Simulation summary

formula & symmetry & case & method & remark & result \\
\hline
Ca/Sn co-doped rocksalt GaN with 4.17% Ca and 4.17% Sn on the cation sites & - & zero stress, one Ga$_{44}$Ca$_2$Sn$_2$N$_{48}$ special quasirandom structure (SQS) & r2SCAN+rVV10 & not checked against measurements & cell parameter a 4.258 angstrom \\
monoclinic HfO$_2$ & #14 & hydrogen interstitial defect adjacent to substitutional niobium on the hafnium site, M$_{tot}$ = 1 μ_B at q = +1, M$_{tot}$ = 0 μ_B at q = 0, metastable state at q = +1 & HISS + one-dimensional multiphonon theory with HSE06 coupling & a lower electronic state was found; one vibration describes it poorly; the host also self-traps holes; such values missed their lab check badly, and real capture can be far faster & direct MPE hole capture cross section at room temperature (initial charge 0) 1.9e-18 cm² \\
amorphous InGaZnO_x (In/Ga/Zn molar ratio 1/4/1) & - & O atom (neighbours Ga at 1.80 Å (which has 4 O), Ga at 1.86 Å (4 O), In at 2.50 Å (6 O)), non-defective cell, melt-quench realization 1, spectrum broadened by 1 eV, photon energies calibrated using the experimental ZnO peak & r2SCAN with a full core hole & not checked against measurements; a learned potential made the glass & oxygen K-edge photoabsorption cross section at peak 1 of 4 1.07 Mb; oxygen K-edge photoabsorption cross section at peak 2 of 4 1.04 Mb; O K-edge XANES intensity at the top of peak 3 of 4 (as a cross section) 0.46 Mb; oxygen K-edge X-ray absorption cross section at peak 4 of 4 0.35 Mb \\
pristine (111) facet of Ag & - & ordered monolayer of the phosphonic acid C6H7O3P (R-PO(OH)2 → RPO3H* + ½ H2, R = phenyl), molecular coverage 4.63 nm⁻², 2 per periodic cell & r2SCAN+rVV10 on rev-vdW-DF2 geometries & this kind of calculation missed its lab check; such changes were mostly too negative & WF shift vs. uncoated substrate -0.74 eV \\
IrSi & Pnma & interstitial I, most stable site, I takes a site of Si and pushes that atom out, I next to 6 Ir and 3 Si, host Si displaced off the lattice sites, I taken from I2 gas & r2SCAN & not checked against measurements; the lowest interstitial has a host atom off its site, which may take a high barrier to reach; the small cell strains the interstitial, raising its energy & heat of solution without zero-point correction 5.84 eV; zero-point-corrected energy of solution ΔE$_{sol}$ 5.87 eV \\
Pca2₁ HfO$_2$ with 6.25% Y on cation sites, compensated by vacancies on 1.56% of O sites & - & ε = +2% (biaxial), (111) film, Hf$_{30}$Y$_2$O$_{63}$ SQS supercell, uniform P reversal, oxygen moving across the cation planes via a Pbcm structure & PBEsol & the same calculation in r2SCAN+rVV10 missed its lab check; real films switch at far lower fields & homogeneous-switching coercive field from the path's steepest slope, forward 20.2 MV/cm; E$_c$ (intrinsic, max. path slope, backward) 19.1 MV/cm \\
CCCH$_2$CH$_2$CH(O)CO(ads) → CCCH$_2$CH$_2$CHO(ads) + CO(ads) on Ir(100) & - & - & r2SCAN+rVV10//rev-vdW-DF2 & not checked against measurements & ΔE of reaction with adsorbates at infinite separation -1.24 eV \\
the reaction RhCl3* → RhCl2* + Cl* on Rh(111) precovered with 9.9 O per nm² & - & 1.01 nm² cell & rev-vdW-DF2 & this method missed its lab check on clean surfaces' barriers; the layer rearranges into a higher form than its reference, and a lower one may exist; the search may have missed a lower arrangement of the layer; the clean surface's value is doubtful & E$_{TS}$(covered) − E$_{TS}$(clean), both relative to the gas phase 2.71 eV \\
H interstitial near the 4H-SiC(11$\bar{2}$0)/nitrided SiO$_2$ interface & - & 0.2 Å into the 4H-SiC from interface 1, bonded to 1 N at charge +1, bonded to 1 Si at charge -1 & HISS & one site in one model; the same calculation in HSE06 missed its lab check & +1/-1 CTL referenced to the 4H-SiC VBM 3.01 eV \\
Si vacancy near the interface of pseudomorphic Si on Si$_{0.75}$Ge$_{0.25}$(001) & - & 7.4 Å deep on the Si side of interface 1, 4 Si bonds at the site & HISS & one site in one model; shallow levels aren't counted & stable charge state q at E$_F$ = E$_V$ (Si$_{0.75}$Ge$_{0.25}$) 1 e; thermodynamically stable charge state at E$_F$ = E$_{CBM}$ in Si$_{0.75}$Ge$_{0.25}$ -2 e \\
clean cubic TaN(100) in a distorted geometry & - & surface Ta atom (bonded to 5 N and H, and to C of the adsorbate; 0.6 Å below the adsorbate-free surface's top heavy atom) beside intact adsorbed AlMe2(OiPr), surface coverage 0.65 nm⁻² & r2SCAN ΔSCF on r2SCAN+rVV10 geometries & its lab check passed, but had no case like this; the thin slab distorts; the surface is metastable, as it has a lower form; the slab is probably too thin, so it may be 0.4 eV off; its calibration, in a metal, may not carry over & E$_B$(Ta 4f7/2) (E$_F$ = 0, calibrated to one experimental line) 23.87 eV \\
amorphous In-Ga oxide (In:Ga = 2:1) & - & O atom (bonded to 2 In and 1 Ga; 3.64 Å from the defect) at interstitial H (charge +1; as a hydroxyl; nearest metals In at 2.5 Å, Ga at 2.6 Å, In at 2.6 Å, Ga at 2.8 Å and In at 2.8 Å) & HSE06 on r2SCAN geometries & such values missed their lab check; a learned potential made the glass & ¹⁷O quadrupolar coupling constant C_Q 5.40 MHz \\
O vacancy close to the Si(001)/HfO$_2$ interface & - & 1.1 Å into the amorphous HfO2 from interface 1, the upper (001) face of Si against HfO2, total charge 0, reaction: the O vacancy + H2 → 2 H on its cations & r2SCAN+rVV10 & one path at one site in one model; the bonds that change differ from those named; more than one step, with one saddle converged; the reactants have a lower arrangement; not checked against measurements & forward activation energy 0.55 eV \\
α-cristobalite SiO2(101) with 4.9 single silanols per nm² & - & gain peak (mostly the O-H stretch of OH bonded to Si) in the infrared difference spectrum (after less before, reacting groups only, field normal to the surface, 20 cm-1 line width) of the step O-HfI3* + NH3 → O-HfI2(NH2)* + HI (earlier: HfI4 binds at O-H and loses I as HI), 1.6 nm² cell & r2SCAN+rVV10 & such values missed their lab check in r2SCAN+rVV10; the product may have lower forms & ω$_{harm}$ 3826 cm⁻¹ \\
Mo(NH3)Cp2 adsorbed on Mo/N-terminated β-Mo2N(001) & - & - & rev-vdW-DF2 & an adsorbate's ring lies on the surface, and has nearly left its metal & adsorbate C–H bond length 1.15 angstrom; adsorbate Mo–N bond length 2.29 angstrom \\
bare W(110) & - & surface W atom (bonded to 10 W, and to Cl and Sn of the adsorbate; 0.1 Å above the adsorbate-free surface's top heavy atom; one of 2 alike) beside reacted SnCl4 (split into Sn (on W) and 4 × Cl (on W)), coverage 0.88 per nm² & r2SCAN on r2SCAN+rVV10 geometries & other products may be lower & initial-state Bader charge of W (no core hole) 0.07 e; Q$_{Bader}$ of W (final state, incl. core-hole charge) -0.52 e; full span of initial-state W 4f7/2 XPS shifts within the set of like atoms (highest − lowest) 0.12 eV \\
α-Ga2O3 (R-3c) with Zr on 1.56% of the Ga sites (6.5×10²⁰ cm⁻³) & - & periodic array of neutral dopants, at the undoped r2SCAN lattice, no spin-orbit coupling & TASK on r2SCAN geometries & the same calculation in HSE06 missed its lab check & ε$_F$ − ε$_v$ 5.431 eV; optical (conductivity) effective mass of electrons 0.395 m₀; bare free-carrier plasmon energy 1.50 eV \\
ferroelectric Pca2_1 Hf$_{0.5}$Zr$_{0.5}$O$_2$(001) film sandwiched between Hf(0001) electrodes under short-circuit conditions & - & hcp hafnium strained onto a cation-ordered film of 8 cation planes, sharp-interface monodomain model, polarization relative to the cubic CaF₂-type structure & PBEsol on r2SCAN+rVV10 geometries & the same calculation in r2SCAN+rVV10 missed its lab check; the electrode is strained by up to 5.1%; includes any change in the interface's bonding & electron barrier change ΔΦ$_n$ upon polarization switching (away from the electrode minus toward it) -0.54 eV \\
Si$_{0.5}$Ge$_{0.5}$(100)-(2×1):H (one H per dimer atom) & - & etch step (*Ge)(*Si)(*SiH)GeH + H2O2(g) → (*Si)(*SiH)GeH(OH) + *Ge(OH) (H2O2 breaking the Ge-Ge back bond), initial d(Ge–H) = 1.54 Å, d(Ge–Si) = 2.40 and 2.46 Å, d(Ge–Ge) = 2.44 Å at the reacting Ge, cleaved bond 2.44 Å, cell area 1.22 nm² & HSE06-D3(BJ)//r2SCAN+rVV10 & not checked against measurements; one random arrangement of the alloy & adsorption energy E$_{ads}$ before reaction (negative = exothermic) -0.28 eV; ΔE$_{rxn}$ from isolated reactants to product -2.60 eV \\
bixbyite In2O3 & Ia-3 & Mo on In's site, charge +1, spin 1, on the In site with 6 O at a mean 2.19 Å, about C2 symmetry, nucleus: Mo with 6 O at 2.01 to 2.16 Å, part of the defect and with the most spin & HSE06 & transition-metal guests' couplings missed their lab check; the orbital term is left out, and may be large & ⁹⁵Mo Fermi-contact hyperfine constant 84.9 MHz; molybdenum-95 axial hyperfine coupling b (A∥ = a + 2b) -9.66 MHz \\
Si on Hf's site near the interface of orthorhombic Hf0.5Zr0.5O2(100) on amorphous SiO2 & - & 0.1 Å into the amorphous SiO2 from interface 1, at a site bonded to 6 O & HISS & one site in one model; includes a wider rearrangement of the stack; not converged with the cell's size; the same calculation in HSE06 missed its lab check & effective U for charge state -1 -0.67 eV \\
an adlayer of CH3C on Al/Cu-terminated θ-CuAl2(101) & - & 1.41 nm² cell & r2SCAN+rVV10//rev-vdW-DF2 & not checked against measurements & adlayer formation energy per adsorbate at 0.7/nm², with gaseous CH$_4$ and H$_2$ as reference states 2.66 eV \\
excess helium atom in a-WSi$_2$ & - & one cell, migration-limiting saddle on the easiest endless route, neighbours W 2.05 Å, Si 2.21 Å, Si 2.36 Å, zero-point energy not included & PBEsol on rescaled r2SCAN geometries & not checked against measurements; a most stable site has a host atom moved to another place, and a lower one may have been missed; for H in metallic glasses such barriers are mostly above the measured ones; a learned potential made the glass & diffusivity activation energy (E$_a$) 2.48 eV \\
hydroxylated α-Al$_2$O$_3$(0001) surface with 15.3 bridging OH groups per nm² & - & C atom (in a molecule with no bond to the surface; bonded to 3 H and C) of intact adsorbed BuOH, surface coverage 0.73 nm⁻² & PBEsol ΔSCF on r2SCAN+rVV10 geometries & not checked against measurements & core-level C 1s binding-energy shift (relative to C bonded to 3 H and C in gaseous BuOH) -0.79 eV \\
BN & #216 & substitutional silicon on the boron site adjacent to substitutional sulfur on the nitrogen site, charge state 0 & r2SCAN & such values missed their lab check & initial-state N 1s core-level binding energy shift relative to the pristine crystal for an atom 1.8 Å from the defect center -2.46 eV; N 1s binding-energy shift from the defect-free crystal in the initial-state approximation (average of 2 atoms 2.0 Å from the defect center) -0.06 eV; N 1s binding-energy shift from the defect-free crystal in the initial-state approximation (average of 2 atoms 2.9 Å from the defect center) 0.37 eV; N 1s binding-energy shift from the defect-free crystal in the initial-state approximation (average of 2 atoms 3.5 Å from the defect center) -0.28 eV; initial-state N 1s core-level binding energy shift relative to the pristine crystal for an atom 4.1 Å from the defect center -0.36 eV \\
Sc/F co-doped BaTiO$_3$ perovskite (1 Sc replacing Ti and 1 F replacing O per 8 f.u.) & - & lowest-energy config. found, stress = 0, SG Cm & PBEsol & not checked against measurements & lowest zone-center optical phonon frequency of the 40-atom cell without LO-TO splitting 93 cm⁻¹; frequency of the highest zone-center optical mode (40 atoms per cell, no LO/TO splitting) 783 cm⁻¹ \\
Co & #225 & stretched along [100], otherwise unconstrained & PBEsol & - & total magnetic moment of the 1-atom cell at a tensile strain of 12.5% 1.67 μ_B \\
reaction N2H4* → 2 NH2* on Ru(10-15) precovered with 1.2 chd per nm² & - & 1.69 nm² cell, chd: 1,3-cyclohexadiene & harmonic transition-state theory on RPBE//rev-vdW-DF2 & - & log10(k$_1$/s⁻¹), forward step, T = 200 °C 11.7; log10(k$_1$/s⁻¹), forward step, T = 300 °C 12.0; log10(k$_1$/s⁻¹), forward step, T = 400 °C 12.2; log10 of the reverse rate constant in s⁻¹ at 300 °C, per site at unit coverages -10.3 \\
diffusion of the pair of substitutional Sb and a vacancy on Si sites along the coincidence interface of tetragonal WSi2(110) with Ti-terminated TiN(111) & - & matched at 4:9 surface cells, rotated by 0.2°, TiN strained by 1.2% and 0.4% & r2SCAN & this method missed its lab check; an idealized interface & point-defect segregation energy from bulk WSi$_2$ (negative if exothermic) -1.11 eV \\
amorphous In-Ga-Zn oxide (In:Ga:Zn = 4:1:1) & - & In atom (neighbours O at 2.13, 2.15, 2.16, 2.16 and 2.22 Å; H at 2.01 Å; nearest metal In at 3.19 Å; 2.01 Å from the defect) at an O vacancy holding one H (charge -1; as H on metal; the missing O was bonded to 3 In; nearest metals In at 2.0 Å, In at 2.1 Å, In at 2.3 Å, In at 3.1 Å and In at 3.3 Å) & r2SCAN ΔSCF & not checked against measurements; a learned potential made the glass; metals trap two of the electrons, and in HSE06 such forms are almost never as stable as charge +1; includes a lasting rearrangement of the glass; without the cell's charged background, about 0.2 eV higher per unit of positive charge & In 3d binding energy relative to the average for indium in the defect-free film -0.04 eV \\
TiSi & Pnma & P migration by the interstitial mechanism, at the highest saddle for diffusion in three dimensions, P next to 3 Si and 3 Ti, host Ti displaced off the lattice sites & r2SCAN & rough, from a coarse k-mesh & Ω$_{rel}$ 22.5 Å^3 \\
H interstitial near the interfaces of ZrO$_2$ on SiO$_2$ on Si(001) & - & 0.3 Å into amorphous SiO$_2$ from interface 4 (lower Si(001)/SiO$_2$ interface), bonded to 1 O at charge +1 and to 1 Si at charge -1 & HSE06 & one site in one model; its depth differs with its charge; this method missed its lab check; includes rebonding & 1D configuration coordinate offset ΔQ, charge states +1/-1 10.6 amu^½ Å \\